vdW-DF-cx gives Nb2CSe2 in R-3m (remark: doubtful: it includes the strain energy of another functional's geometry) a formation energy of -0.89 eV/atom.
MACE-MPA-0+D3(BJ) (machine-learned potential) predicts that K2PbCd2Te4 in C2/m has an atomic volume of 34.4 Å³/atom.
r²SCAN predicts that Y2Mn3RuSi4 in P-4m2 (remark: without LO-TO splitting) has a highest optical phonon frequency at Γ of 374 cm-1.
r²SCAN gives ordered Mg0.5Zn0.25Cd0.25O in P1 (P1 configuration) a median optical transition energy of 9.337 eV and a configurational energy (C2/m ordering taken as zero) of 1.962 meV per atom.
r²SCAN+D3(BJ) predicts that C2N2Te3 in Pnma (+2.4% biaxial strain parallel to (100)) has a me* of 0.63 m_e.
rVV10 predicts that uranium nitride chloride in P4/nmm (remark: doubtful) has a N(E) within ~0.2 eV of EF of 1.331 states/eV per atom and a spin polarization P close to the Fermi level of 100 %.
CHGNet 0.3.0 (machine-learned potential) predicts that Ca2PtAu in Amm2 (+1.2% uniaxial strain along [100]) (remark: without LO-TO splitting) has a highest optical phonon frequency at Γ of 158 cm-1.
rev-vdW-DF2 gives Po3Sb2 in R-3m a formation energy of -0.05 eV/atom.